Calculated properties

r²SCAN gives substitutional S on the Se site (S$_{\mathrm{Se}}$) (site 2 of 3) in monoclinic PtSeTe [Cm] (1 in every 9 substituted) an electronic DOS in a window of about ±0.4 eV centered on the Fermi energy of 0.326 states/eV per atom.
GFN1-xTB (tight binding) predicts that 2H-SiC [P63mc] has a calculated E$_{g}$ of 2.69 eV. As measured, it has a band gap of 3.2 eV (2H).
PBEsol+D3(BJ) predicts that an isolated sheet of triclinic As$_{2}$S$_{3}$ [P$\bar{1}$] (N = 2 layers) has an electron affinity of 3.43 eV.
PET-OMAD-S (machine-learned potential) gives Ta2SiGe [Pmmm] a volume of 15.9 Å³/atom.
r²SCAN gives a neutral N vacancy (next to 3 Ga and 1 In) in InGa2Al2N5 [Cm] (30-atom cell) a maximum site-projected spin moment of 0.101 μ_B.
r²SCAN predicts that a neutral As vacancy (V$_{\mathrm{As}}$) (site 7 of 7) in triclinic In$_{2}$Ga$_{5}$As$_{7}$ [P1] (supercell size: 28 atoms, reference: pure elements) (remark: doubtful: it includes the strain energy of another functional's geometry) has a formation enthalpy of 3.77 eV.
GGA-PBEsol gives a film with its surfaces parallel to the (11$\bar{2}$0) planes of Y$_{2}$ScAlO$_{6}$ (t ≈ 8 Å, outermost O atoms replaced with Se) an E$_{vac}$ − E$_{VBM}$ of 6.74 eV.
GGA-PBE predicts that tetragonal Cu$_{2}$ZrPd [P4/mmm] (remark: doubtful: it includes the strain energy of another functional's geometry) has an energy relative to the composition-weighted average of CuZr and CuPd in their Pm$\bar{3}$m forms of -18.72 meV per atom.
GGA-PBE predicts that triclinic Fe$_{4}$SbAs$_{3}$S$_{4}$ [P1] (remark: doubtful) has an effective mass of electrons of 3.01 m₀.
rev-vdW-DF2 gives an isolated sheet of monoclinic ZnTiAs$_{2}$S$_{8}$ [C2] (1 layer thick) an electron affinity of 5.73 eV.
LDA gives a (11$\bar{2}$0) slab of hexagonal TiMoN$_{2}$ [P$\bar{6}$m2] (film thickness 5.7 Å) a mean nearest-neighbour distance of 1.992 Å, a distance between the top and bottom atomic planes of the slab of 4.236 Å and a minimum atomic pair distance r$_{min}$ of 1.920 Å.
r2SCAN+D3(BJ) predicts that monoclinic ScGaY$_{2}$N$_{4}$ [Pm] (remark: doubtful: it includes the strain energy of another functional's geometry) has an enthalpy of formation of -1.46 eV atom⁻¹.